Compound	Space group	measured	Functional	Result
Sn3Si2C4Ge	P1	-	GGA-PBE	density 5.676 g/cm³; mean distance to the nearest neighbour 2.057 Å; lattice constant a 5.015 Å; lattice constant b 6.001 Å; lattice constant c 6.167 Å; mean distance from Si to its 3 nearest neighbours 1.945 Å
Ir2CoRuSi8	Cmmm	-	GGA-PBEsol	density 7.363 g/cm³; mean distance to the nearest neighbour 2.354 Å; lattice constant a 7.888 Å; lattice constant b 11.36 Å; lattice constant c 3.873 Å; mean distance from Co to its 8 nearest neighbours 2.321 Å
ordered Sc0.375In0.375Al0.125Ga0.125N	Cm	-	LDA	density 6.562 g/cm³; mean distance to the nearest neighbour 2.173 Å; lattice constant a 20.50 Å; lattice constant b 3.142 Å; lattice constant c 5.428 Å; β of the conventional cell 95.16 °
ordered LiAlSi1.5Ge0.5O6	P1	-	GGA-PBE	density 3.356 g/cm³; mean distance to the nearest neighbour 1.712 Å; lattice constant a 5.324 Å; lattice constant b 6.422 Å; lattice constant c 6.505 Å; mean distance from Ge to its 4 nearest neighbours 1.758 Å
scheelite-type VLuO4	-	VLuO4 (zircon-type, I41/amd): density = 6.266 g/cm³ (single crystal, 296 K, X-ray density, single-crystal X-ray diffraction)	GGA-PBE	density 6.849 g/cm³; mean distance to the nearest neighbour 1.838 Å; lattice constant a 5.023 Å; lattice constant c 11.14 Å; mean distance from Lu to its 8 nearest neighbours 2.348 Å
Ge2HfSi3N8	Pm	-	GGA-PBEsol	density 5.112 g/cm³; mean distance to the nearest neighbour 1.786 Å; lattice constant a 7.839 Å; lattice constant b 3.056 Å; lattice constant c 7.840 Å; β of the conventional cell 115.9 °
ordered Pt3Si0.5Ge1.5	C2/m	-	GGA-PBE	density 14.48 g/cm³; mean distance to the nearest neighbour 2.578 Å; lattice constant a 12.39 Å; lattice constant b 3.399 Å; lattice constant c 7.719 Å; β of the conventional cell 90.28 °
ordered In0.5Ga0.5Sb0.75P0.25	Fmm2	-	GGA-PBEsol	density 5.467 g/cm³; mean distance to the nearest neighbour 2.543 Å; lattice constant a 8.644 Å; lattice constant b 8.720 Å; lattice constant c 12.34 Å; mean distance from Sb to its 4 nearest neighbours 2.730 Å
HfTiO4	I41/a	HfTiO4 (Pbcn): density = 7.21 g/cm³	GGA-PBEsol	density 7.705 g/cm³; mean distance to the nearest neighbour 1.893 Å; lattice constant a 4.924 Å; lattice constant c 10.32 Å; mean distance from Ti to its 4 nearest neighbours 1.847 Å
ordered InSb0.75As0.25	P-43m	-	GGA-PBE	density 5.432 g/cm³; mean distance to the nearest neighbour 2.769 Å; lattice constant a 6.503 Å; mean distance from As to its 4 nearest neighbours 2.722 Å; mean distance from Sb to its 4 nearest neighbours 2.848 Å
zinc blende GeC	F-43m	-	GGA-PBE	density 5.756 g/cm³; mean distance to the nearest neighbour 1.994 Å; mean distance from Ge to its 4 nearest neighbours 1.994 Å; mean distance from C to its 4 nearest neighbours 1.994 Å
HgCaCs2F6	Fm-3m	-	GGA-PBE	density 5.199 g/cm³; mean distance to the nearest neighbour 2.481 Å; lattice constant a 9.255 Å; mean distance from Hg to its 6 nearest neighbours 2.354 Å; mean distance from Ca to its 6 nearest neighbours 2.274 Å